Simulation summary

A neutral Co-on-Fe antisite in B2 CoFe (simulation box of 32 atoms) was studied in DFT (PBEsol), where its near-Fermi-level density of states (DOS, window half-width ≈ 0.4 eV) equals 0.776 states/eV per atom, its spin polarisation near the Fermi level equals -59.48 %, its total spin magnetic moment of the cell equals 71.46 μB and its largest local spin magnetic moment μ_spin equals 2.785 μB.
Within DFT (PBEsol), PdNiGe₂ [Pmn2₁] is found to have a near-Fermi-level density of states (DOS, window half-width ≈ 0.4 eV) of 0.321 states/eV per atom.
Within DFT (PBEsol), the neutral O self-interstitial in ordered Zr₀.₂₅Ti₀.₇₅O₂ [Cm] (simulation box of 36 atoms) is found to have a max. displacement of host atoms of 0.704 Å.
Within DFT (PBEsol), a (100)-oriented surface of GaAl₅ [C2/m] (d_slab = 18.1 Å) is found to have a vacuum work function of 4.28 eV.
A sheet of In2TeSe [R3m] (3 layers) was studied in PBE+D3(BJ), where its cleaving energy equals 0.31 J/m².
A neutral Zr interstitial in HfZrTi2O8 [Pmm2] (24-atom cell) was studied in DFT (r2SCAN) (remark: doubtful), where its total spin magnetic moment of the cell equals 0.125 μB and its largest local spin magnetic moment μ_spin equals 0.062 μB.
Within DFT (PBEsol), an O dopant on a N site (site 4 of 8) in ordered Ge₁.₅Si₁.₅N₄ [Pm] (doped with 12.5% oxygen) is found to have a lattice parameter a of 7.892 Å, a unit-cell parameter b of 2.981 Å, a c-axis length of 8.234 Å, an average distance from the dopant site to its 3 nearest neighbors of 1.946 Å and a relative change in volume per atom of 4.551 %.
Within rev-vdW-DF2, NbMoTe₄ [P-6m2] is found to have a near-Fermi-level density of states (DOS, window half-width ≈ 0.4 eV) of 0.464 states/eV per atom.
Measurements on AlSb (zincblende, F-43m) find an electron affinity of 3.65 eV. A (11-20)-oriented surface of wurtzite aluminum antimonide (d_slab = 13.0 Å) was studied in DFT (PBEsol), where its EA equals 3.95 eV.
Measurements on Pt (Fm-3m) find a work function of 5.3 eV (in vacuum). Within DFT (PBEsol), the (001) surface of Pt [Fm-3m] (11.8 Å film) is found to have a vacuum work function of 5.79 eV.
Within MACE-MPA-0 (machine-learned potential), Hf₂TiZrO₈ [P-42m] (remark: doubtful: the cell and its end members may not have kept one structure) is found to have an enthalpy of mixing ΔH_mix from the P-42m end members Hf₃ZrO₈ and Ti₃ZrO₈ of -32.08 meV per atom.
Li₂TaNbO₆ [R3] was studied in DFT (PBEsol), where its average electronic part of the relative permittivity equals 4.372.
Within DFT (PBEsol), B₂Nb₂SO₇ [Cm] is found to have a crystal density of 4.865 g/cm^3, an average nearest-neighbour interatomic distance of 1.599 Å, a lattice parameter a of 8.623 Å, a unit-cell parameter b of 6.259 Å, a c-axis length of 5.602 Å and a conventional unit-cell parameter β of 127.5 deg.
Within DFT (PBE), a (010)-oriented surface of WSiGe [Pmmn] (d_slab = 16.1 Å) is found to have a near-Fermi-level density of states (DOS, window half-width ≈ 0.2 eV) of 0.564 states/eV per atom.
B₄SbP₃ [P-43m] was studied in PBE+D3(BJ), where its average volume per atom equals 12.8 Å³/atom.
TaMnSi₄ [C2/m] was studied in PET-OMat-S (machine-learned potential), where its Hill shear modulus equals 128.4 GPa and its Young's modulus (Voigt–Reuss–Hill average) equals 309.6 GPa.